First-principles data

| crystal | symmetry | functional | ε_2 at 3 eV excluding the intraband (Drude) term | ε_2 at 5 eV excluding the intraband (Drude) term |
|---|---|---|---|---|
| ScNi4Zn | F-43m, No. 216 | DFT (r2SCAN) | 10 | 8.5 |